{"formula": "Rh2P (dirhodium phosphide)", "sg": "#225", "xc": "the relaxation of a second structure type (r2SCAN)", "change in DFT band gap on going to the rutile structure [eV]": 0.00, "volumetric change ΔV/V on conversion to the rutile-type polymorph [%]": 11.7}
{"formula": "IrGe2", "sg": "#225", "xc": "the relaxation of a second structure type (r2SCAN)", "change in DFT band gap on going to the rutile structure [eV]": 0.00, "volumetric change ΔV/V on conversion to the rutile-type polymorph [%]": 15.9}